r2SCAN with semicore states gives an O atom (bonded to 1 In and 2 Ga at 1.87 to 2.06 Å) in a-InGaO (In:Ga = 1:1) (defect-free, quenched sample 6) (remark: such values missed their lab check; a learned potential made the glass) an electric quadrupole coupling constant C_Q of the O-17 nucleus of 3.84 MHz.
LAK on r2SCAN geometries predicts that an O atom (bonded to 2 Ga and 1 Zn at 1.83 to 2.05 Å) in amorphous In-Ga-Zn oxide (In:Ga:Zn = 2:3:1) (defect-free, quenched sample 8) (remark: such values missed their lab check; a learned potential made the glass) has an electric quadrupole coupling constant C_Q of the O-17 nucleus of 4.01 MHz.